Eu₂H₃Cl (space group P3̄m1); DFT-r2SCAN; electron density of states mass: 0.93 m_e; effective density of conduction states at 300 K: 2.2e+19 per cm³; distance to the next conduction band of its spin: 0.78 eV; distance to the conduction bottom of the other spin: 0.36 eV; hole mass: 0.19 m_e; hole density of states mass: 0.18 m_e
In₂NpBr₈ (space group C2/m); r²SCAN+rVV10; electron density of states mass: 6.4 m_e; effective density of conduction states at 300 K: 4.1e+20 per cm³; distance to the next conduction band of its spin: 0.04 eV; distance to the conduction bottom of the other spin: 0.68 eV; hole mass: 2.5 m_e; hole density of states mass: 2.5 m_e
C₃₂H₁₆Cl₂N₈Sn (space group P1̄); r²SCAN+rVV10; electron density of states mass: 4.3 m_e; effective density of conduction states at 300 K: 2.3e+20 per cm³; distance to the next conduction band: 0.06 eV; hole mass: 2.4 m_e; hole density of states mass: 2.4 m_e; effective density of valence states at 300 K: 9.6e+19 per cm³
C₉H₂₀N₂O₄ (space group Cmc2₁); r²SCAN+rVV10; electron density of states mass: 10 m_e; effective density of conduction states at 300 K: 8.2e+20 per cm³; distance to the next conduction band: 0.00 eV; hole density of states mass: 34 m_e; effective density of valence states at 300 K: 4.9e+21 per cm³; distance to the next valence band: 0.00 eV
ZnGe₂F₆ (space group C2/c); DFT-r2SCAN; electron density of states mass: 2.8 m_e; effective density of conduction states at 300 K: 1.2e+20 per cm³; distance to the next conduction band: 0.31 eV; hole mass: 4.4 m_e; hole density of states mass: 7.0 m_e; effective density of valence states at 300 K: 4.7e+20 per cm³
Cs₃Tb₃NpS₈ (space group R3̄m); r²SCAN+rVV10; electron density of states mass: 7.0 m_e; effective density of conduction states at 300 K: 4.7e+20 per cm³; distance to the next conduction band of its spin: 0.02 eV; hole mass: 12 m_e; hole density of states mass: 9.1 m_e; effective density of valence states at 300 K: 6.9e+20 per cm³
BaCo₂(PO₄)₂ (space group P2₁/c); r²SCAN+U; electron density of states mass: 22 m_e; effective density of conduction states at 300 K: 2.6e+21 per cm³; distance to the next conduction band of its spin: 0.00 eV; hole mass: 9.2 m_e; hole density of states mass: 8.4 m_e; effective density of valence states at 300 K: 6.1e+20 per cm³
C₃H₉Cl₄SSb (space group C2/c); r²SCAN+rVV10; electron density of states mass: 3.7 m_e; effective density of conduction states at 300 K: 1.8e+20 per cm³; distance to the next conduction band: 0.00 eV; hole mass: 1.7 m_e; hole density of states mass: 3.4 m_e; effective density of valence states at 300 K: 1.6e+20 per cm³
SrNiF₆ (space group R3̄); r²SCAN+U; electron density of states mass: 12 m_e; effective density of conduction states at 300 K: 1.1e+21 per cm³; distance to the next conduction band: 0.06 eV; hole mass: 7.1 m_e; hole density of states mass: 18 m_e; effective density of valence states at 300 K: 2e+21 per cm³
KNaOsF₆ (space group P312); DFT-r2SCAN; electron density of states mass: 23 m_e; effective density of conduction states at 300 K: 2.9e+21 per cm³; distance to the next conduction band of its spin: 0.00 eV; distance to the conduction bottom of the other spin: 2.19 eV; hole density of states mass: 18 m_e; effective density of valence states at 300 K: 1.9e+21 per cm³
BaMgSbF (space group P4/nmm); r²SCAN+rVV10; electron density of states mass: 0.40 m_e; effective density of conduction states at 300 K: 6.4e+18 per cm³; distance to the next conduction band: 0.44 eV; hole mass: 0.62 m_e; hole density of states mass: 3.8 m_e; effective density of valence states at 300 K: 1.9e+20 per cm³
Ce₂CdZnAs₂O₂ (space group P4̄m2); DFT-r2SCAN; electron density of states mass: 0.40 m_e; effective density of conduction states at 300 K: 6.3e+18 per cm³; distance to the next conduction band of its spin: 0.19 eV; distance to the conduction bottom of the other spin: 0.26 eV; hole mass: 20 m_e; hole density of states mass: 12 m_e
Na2TlYF8 (space group Pmmm); DFT-r2SCAN; electron density of states mass: 0.92 m_e; effective density of conduction states at 300 K: 2.2e+19 per cm³; distance to the next conduction band: 4.36 eV; hole mass: 3.1 m_e; hole density of states mass: 3.9 m_e; effective density of valence states at 300 K: 1.9e+20 per cm³
C17H10N2O4 (space group P-1); r²SCAN+rVV10; electron density of states mass: 10 m_e; effective density of conduction states at 300 K: 8.3e+20 per cm³; distance to the next conduction band: 0.16 eV; hole mass: 7.0 m_e; hole density of states mass: 6.3 m_e; effective density of valence states at 300 K: 4e+20 per cm³
C₄H₇ClN₂Na₂O₄S (space group Imma); r²SCAN+rVV10; electron density of states mass: 4.0 m_e; effective density of conduction states at 300 K: 2e+20 per cm³; distance to the next conduction band: 0.40 eV; hole mass: 3.4 m_e; hole density of states mass: 5.4 m_e; effective density of valence states at 300 K: 3.1e+20 per cm³
K2SeS5 (space group P1); r²SCAN+rVV10; electron density of states mass: 2.5 m_e; effective density of conduction states at 300 K: 9.7e+19 per cm³; distance to the next conduction band: 0.64 eV; hole mass: 3.3 m_e; hole density of states mass: 4.4 m_e; effective density of valence states at 300 K: 2.3e+20 per cm³
SrCaS₂ (space group R3̄m); r²SCAN+rVV10; electron density of states mass: 1.0 m_e; effective density of conduction states at 300 K: 2.7e+19 per cm³; distance to the next conduction band: 2.77 eV; hole mass: 0.91 m_e; hole density of states mass: 1.4 m_e; effective density of valence states at 300 K: 4.1e+19 per cm³
UOBr₃ (uranium oxytribromide) (space group C2/m); r²SCAN+rVV10; electron density of states mass: 17 m_e; effective density of conduction states at 300 K: 1.7e+21 per cm³; distance to the next conduction band of its spin: 0.25 eV; hole mass: 14 m_e; hole density of states mass: 11 m_e; effective density of valence states at 300 K: 8.8e+20 per cm³
Rb₂TlV₂F₇ (space group I4/mmm); r²SCAN+U; electron density of states mass: 2.5 m_e; effective density of conduction states at 300 K: 9.8e+19 per cm³; distance to the next conduction band of its spin: 0.00 eV; distance to the next valence band of its spin: 0.00 eV
Rb₂LiAlBr₆ (space group P3̄m1); r²SCAN+rVV10; electron density of states mass: 0.58 m_e; effective density of conduction states at 300 K: 1.1e+19 per cm³; distance to the next conduction band: 1.78 eV; hole mass: 1.4 m_e; hole density of states mass: 1.4 m_e; effective density of valence states at 300 K: 4e+19 per cm³
K₂TaF₇ (potassium heptafluorotantalate) (space group Pnma); DFT-r2SCAN; electron density of states mass: 23 m_e; effective density of conduction states at 300 K: 2.7e+21 per cm³; distance to the next conduction band: 0.00 eV; hole mass: 35 m_e; hole density of states mass: 26 m_e; effective density of valence states at 300 K: 3.3e+21 per cm³
LaTaO4 (space group P2/c); DFT-r2SCAN; electron density of states mass: 2.9 m_e; effective density of conduction states at 300 K: 1.2e+20 per cm³; distance to the next conduction band: 0.00 eV; hole mass: 2.1 m_e; hole density of states mass: 2.3 m_e; effective density of valence states at 300 K: 8.5e+19 per cm³
Zn5In2S8 (space group I-4m2); DFT-r2SCAN; electron density of states mass: 0.20 m_e; effective density of conduction states at 300 K: 2.3e+18 per cm³; distance to the next conduction band: 0.48 eV; hole mass: 1.2 m_e; hole density of states mass: 1.6 m_e; effective density of valence states at 300 K: 5.1e+19 per cm³
Sr₂YNi₂AlO₇ (space group Ima2); r²SCAN+U; electron density of states mass: 1.3 m_e; effective density of conduction states at 300 K: 3.6e+19 per cm³; distance to the next conduction band of its spin: 0.00 eV; hole mass: 1.1 m_e; hole density of states mass: 3.4 m_e; effective density of valence states at 300 K: 1.6e+20 per cm³